Calculated properties

Task: estimate the GGA-PBEsol result for the (10-10) surface of Ta2NbP3 (space group R32) (4.9 Å film).
Answer: electronic DOS in a window of about ±0.2 eV centered on the Fermi energy 0.854 states/eV per atom

Q: What does r2SCAN-L give for the (10-11) facet of Cu3Al2 (space group R-3m) (d_slab = 9.3 Å) (remark: doubtful)?
A: The electronic DOS in a window of about ±0.2 eV centered on the Fermi energy is 0.320 states/eV per atom.

Task: estimate the OFR2 result for the (0 0 1) facet of Nb2MoGe6 (space group C222) (d_slab = 13.4 Å).
Answer: electronic DOS in a window of about ±0.2 eV centered on the Fermi energy 0.588 states/eV per atom

Task: estimate the WC result for the (100) surface of Sb4SeTe5 (space group Imm2) (4.3 Å film) (remark: doubtful).
Answer: electronic DOS in a window of about ±0.2 eV centered on the Fermi energy 0.361 states/eV per atom

Q: What does GGA-PBEsol give for the (10-10) surface of HfOsAs (space group P-62m) (11.3 Å film) (remark: doubtful: the cells may differ in a second way, such as a distortion that only some of them made, so their differences needn't come from the stated change)?
A: The electronic DOS in a window of about ±0.2 eV centered on the Fermi energy is 0.505 states/eV per atom.

Q: What does WC give for the (1 0 1) facet of YB2C2 (space group I4/mcm) (d_slab = 10.6 Å)?
A: The electronic DOS in a window of about ±0.2 eV centered on the Fermi energy is 0.187 states/eV per atom.

Task: estimate the HSEsol+SOC result for the (100) surface of Sr2SnSb2 (space group P4/mbm) (12.3 Å film) (remark: doubtful).
Answer: electronic DOS in a window of about ±0.2 eV centered on the Fermi energy 0.184 states/eV per atom

Q: What does r²SCAN give for the (001) surface of SrYSb (space group I4/mmm) (8.6 Å film)?
A: The electronic DOS in a window of about ±0.2 eV centered on the Fermi energy is 1.097 states/eV per atom.

Q: What does r²SCAN give for the (10-10) facet of ScRhAs (space group P-62m) (d_slab = 11.4 Å)?
A: The electronic DOS in a window of about ±0.2 eV centered on the Fermi energy is 0.634 states/eV per atom.

Q: What does r2SCAN+D3(BJ)-ATM give for the (10-11) facet of CaMg6Zn6 (space group P6/mmm) (d_slab = 8.4 Å) (remark: doubtful)?
A: The electronic DOS in a window of about ±0.2 eV centered on the Fermi energy is 0.365 states/eV per atom.

Q: What does SCAN+rVV10 give for the (1 1 0) facet of ordered MgZr0.5Ti0.5 (space group P4mm) (d_slab = 6.3 Å)?
A: The electronic DOS in a window of about ±0.2 eV centered on the Fermi energy is 1.315 states/eV per atom.

Task: estimate the GGA-PBEsol result for the (1 0 1) facet of Ru2IrSi3 (space group P4/mmm) (d_slab = 11.2 Å).
Answer: electronic DOS in a window of about ±0.2 eV centered on the Fermi energy 0.340 states/eV per atom

Task: estimate the HSE result for the (11-20) surface of Mg4Ag3Ge (space group R-3m) (4.7 Å film).
Answer: electronic DOS in a window of about ±0.2 eV centered on the Fermi energy 0.331 states/eV per atom

Q: What does HSE give for Mg2Zn3Ga4 (space group Fmmm)?
A: The electronic DOS in a window of about ±0.2 eV centered on the Fermi energy is 0.308 states/eV per atom.

Task: estimate the r2SCAN+SOC result for the (1 0 0) facet of CaAu4Cd2 (space group I4/mmm) (d_slab = 7.1 Å) (remark: doubtful).
Answer: electronic DOS in a window of about ±0.2 eV centered on the Fermi energy 0.341 states/eV per atom

Task: estimate the HISS result for the (1 1 0) facet of YbPb (space group P4/mmm) (d_slab = 12.5 Å) (remark: doubtful).
Answer: electronic DOS in a window of about ±0.2 eV centered on the Fermi energy 0.386 states/eV per atom

Task: estimate the HSE result for the (1 1 0) facet of Co4Ga3Ge (space group P4/mmm) (d_slab = 10.0 Å).
Answer: electronic DOS in a window of about ±0.2 eV centered on the Fermi energy 0.236 states/eV per atom, spin polarization P close to the Fermi level 4.78 % and maximum local spin moment 1.803 Bohr magnetons

Q: What does HSE06+D3(BJ) give for Mo2ReS5Te (space group Cm)?
A: The electronic DOS in a window of about ±0.2 eV centered on the Fermi energy is 0.260 states/eV per atom.

Q: What does GGA-PBEsol give for the (11-20) facet of HfCu2 (space group P6/mmm) (d_slab = 6.3 Å)?
A: The electronic DOS in a window of about ±0.2 eV centered on the Fermi energy is 1.038 states/eV per atom.

Q: What does HSEsol give for MgRhIn2 (space group Cmcm)?
A: The electronic DOS in a window of about ±0.2 eV centered on the Fermi energy is 0.292 states/eV per atom.

Task: estimate the GGA-PBEsol result for CoNi3Al3 (space group Imm2).
Answer: electronic DOS in a window of about ±0.2 eV centered on the Fermi energy 0.848 states/eV per atom, spin polarization P close to the Fermi level -38.20 % and maximum local spin moment 0.799 Bohr magnetons

Task: estimate the SG4 result for Ba2GaSe (space group Cmcm).
Answer: electronic DOS in a window of about ±0.2 eV centered on the Fermi energy 0.753 states/eV per atom

Task: estimate the HSE result for the (110) surface of ZrCu2In (space group Fm-3m) (9.0 Å film).
Answer: electronic DOS in a window of about ±0.2 eV centered on the Fermi energy 0.366 states/eV per atom

Task: estimate the HSE result for the (1 0 0) facet of RaMnSbF (space group P4/nmm) (d_slab = 9.0 Å) (remark: not the ground state).
Answer: electronic DOS in a window of about ±0.2 eV centered on the Fermi energy 0.242 states/eV per atom, spin polarization P close to the Fermi level 91.75 % and maximum local spin moment 4.094 Bohr magnetons

Q: What does DFT-LDA give for the (0 1 0) facet of ordered Zr0.5Ti0.5MoC2 (space group C2/m) (d_slab = 4.6 Å)?
A: The electronic DOS in a window of about ±0.2 eV centered on the Fermi energy is 0.433 states/eV per atom.

Q: What does DFT-LDA give for the (1 0 1) facet of Nb5Te4 (space group I4/m) (d_slab = 3.4 Å)?
A: The electronic DOS in a window of about ±0.2 eV centered on the Fermi energy is 0.588 states/eV per atom.

Q: What does SOGGA give for the (0 1 0) facet of UFeSi (space group Pnma) (d_slab = 3.8 Å)?
A: The electronic DOS in a window of about ±0.2 eV centered on the Fermi energy is 1.428 states/eV per atom.

Q: What does r²SCAN give for the (010) surface of Sr2Au3Ag (space group Cm) (7.1 Å film)?
A: The electronic DOS in a window of about ±0.2 eV centered on the Fermi energy is 0.378 states/eV per atom.

Q: What does r²SCAN give for HfTa2Al2 (space group P4/mbm)?
A: The electronic DOS in a window of about ±0.2 eV centered on the Fermi energy is 0.488 states/eV per atom.

Task: estimate the rMS-RPBEl result for WPt3Cu2 (space group P4/mmm).
Answer: electronic DOS in a window of about ±0.2 eV centered on the Fermi energy 0.581 states/eV per atom

Q: What does r²SCAN give for FeCoPtNi (space group I-4m2)?
A: The electronic DOS in a window of about ±0.2 eV centered on the Fermi energy is 0.603 states/eV per atom, the mean Fermi velocity ⟨v_F⟩ is 3.984 10⁵ m/s, the spin polarization P close to the Fermi level is -54.52 % and the maximum local spin moment is 3.155 Bohr magnetons.

Task: estimate the DFT-LDA result for In2Te (space group C2/m).
Answer: electronic DOS in a window of about ±0.2 eV centered on the Fermi energy 0.239 states/eV per atom